First-principles data

According to ωB97M-V/SMD//B3LYP-D4, aqueous-phase Si–Cl bond scission in Si(OH)3-Cl by water (aided by HF) (microsolvated by 3 additional H2O, c(etchant) = 1 mol/L, direct path without an adduct) (remark: this method missed its lab check; the change with temperature is unreliable) has a free energy of activation ΔG_act (80 °C, max. rise from reactants or any prior minimum) of 62.2 kJ mol⁻¹ and a base-10 logarithm of the per-bond Eyring rate in s⁻¹ at 80 °C and an etchant concentration of 1 mol L⁻¹ of 3.7.
At the ωB97M-V/SMD//B3LYP-D4 level, aqueous Ge–Ge bond scission in the Ge model cluster Ge(GeH3)2F–GeH3 by HF (microsolvated by 3 additional H2O, c(etchant) = 1 mol/L, direct path without an adduct) (remark: this method missed its lab check; the change with temperature is unreliable; ωB97M-V's barriers for Ge and SiGe are far above those from measured etch rates) shows a free energy of activation ΔG_act (80 °C, max. rise from reactants or any prior minimum) of 155.3 kJ mol⁻¹ and a base-10 logarithm of the per-bond Eyring rate in s⁻¹ at 80 °C and an etchant concentration of 1 mol L⁻¹ of -10.1.
At the ωB97M-V/SMD//B3LYP-D4 level, acidic hydrolysis of [GeF4-F]⁻ at the Ge-F bond by H3O⁺(aq) (3 additional explicit H₂O, etchant at 1 mol L⁻¹, associative reaction path) (remark: this method missed its lab check; the change with temperature is unreliable) shows a free energy of activation ΔG_act (80 °C, max. rise from reactants or any prior minimum) of 68.5 kJ mol⁻¹, a base-10 logarithm of the per-bond Eyring rate in s⁻¹ at 80 °C and an etchant concentration of 1 mol L⁻¹ of 2.7, a free energy of activation ΔG_act (160 °C, max. rise from reactants or any prior minimum) of 84.8 kJ mol⁻¹ and a base-10 logarithm of the per-bond Eyring rate in s⁻¹ at 160 °C and an etchant concentration of 1 mol L⁻¹ of 2.7.
At the ωB97M-V/SMD//B3LYP-D4 level, the aqueous cleavage of the In-O bond of In(OH)2(H2O)-OZn(OH)(H2O)2 (a cluster model of an oxide of In, Ga, Zn or Sn, such as IGZO or ITO) by HF (with 3 extra explicit water molecules and 1 M etchant, route where the new group first attaches to the metal) (remark: this method missed its lab check; the change with temperature is unreliable; the metal has fewer neighbors than in many solids, so may react far more easily than its film; the metal may hold too few waters; ωB97M-V's barriers on metals are below measured ones; forms with a further bridge, which can be much lower, were left out) shows a free energy of activation ΔG_act (80 °C, max. rise from reactants or any prior minimum) of 43.1 kJ mol⁻¹ and a base-10 logarithm of the per-bond Eyring rate in s⁻¹ at 80 °C and an etchant concentration of 1 mol L⁻¹ of 6.5.
At the ωB97M-V/SMD//B3LYP-D4 level, the aqueous cleavage of the Si-H bond of Si-H at a corner of a ten-atom cage cut from silicon and capped with H, as on a (111) face (a cluster model of silicon) by HF2⁻ (3 additional explicit H₂O, etchant at 1 mol L⁻¹, associative reaction path) (remark: this method missed its lab check; the change with temperature is unreliable) shows a free energy of activation ΔG_act (80 °C, max. rise from reactants or any prior minimum) of 132.9 kJ mol⁻¹ and a base-10 logarithm of the per-bond Eyring rate in s⁻¹ at 80 °C and an etchant concentration of 1 mol L⁻¹ of -6.8.
According to ωB97M-V/SMD//B3LYP-D4, the scission of the Si-N bond of Si(NHSiH3)2(OH)-NHSiH3 (a Si3N4 model cluster) by HF2⁻ in aqueous solution (3 additional explicit H₂O, etchant at 1 mol L⁻¹, associative reaction path) (remark: this method missed its lab check; the change with temperature is unreliable; ωB97M-V's Si-N barriers are far below those from measured etch rates) has a free energy of activation ΔG_act (80 °C, max. rise from reactants or any prior minimum) of 65.3 kJ mol⁻¹ and a base-10 logarithm of the per-bond Eyring rate in s⁻¹ at 80 °C and an etchant concentration of 1 mol L⁻¹ of 3.2.
At the ωB97M-V/SMD//B3LYP-D4 level, Ti–O bond scission in TiF3-OTi(OH)3, a molecular model of TiO2, via acidic hydrolysis with H3O⁺ in water (with 3 extra water molecules treated explicitly, 1 mol L⁻¹ etchant, via hydrolysis) (remark: this method missed its lab check; the change with temperature is unreliable; probably too high, as the hydronium must stay beside the bond; the metal has fewer neighbors than in many solids, so may react far more easily than its film; the metal may hold too few waters; ωB97M-V's barriers on metals are below measured ones; forms with a further bridge, which can be much lower, were left out) shows a free energy of activation ΔG_act (80 °C, max. rise from reactants or any prior minimum) of 56.7 kJ mol⁻¹, a base-10 logarithm of the per-bond Eyring rate in s⁻¹ at 80 °C and an etchant concentration of 1 mol L⁻¹ of 4.5, a free energy of activation ΔG_act (160 °C, max. rise from reactants or any prior minimum) of 71.5 kJ mol⁻¹ and a base-10 logarithm of the per-bond Eyring rate in s⁻¹ at 160 °C and an etchant concentration of 1 mol L⁻¹ of 4.3.
At the ωB97M-V/SMD//B3LYP-D4 level, the aqueous reaction Si(NH2)3-NHSi(NH2)3 + HF + H3O⁺ (Si–N cleavage, silicon nitride cluster model) (3 more waters included explicitly, 1 mol dm⁻³ etchant with its components already associated, proceeds associatively) (remark: this method missed its lab check; the change with temperature is unreliable; probably overstates the barrier, as another protonated group would leave first; ωB97M-V's Si-N barriers are far below those from measured etch rates) shows a free energy of activation ΔG_act (80 °C, max. rise from reactants or any prior minimum) of 51.1 kJ mol⁻¹ and a per-bond log10 TST rate (rate in s⁻¹) for 1 M preassociated etchant at T = 80 °C of 5.3.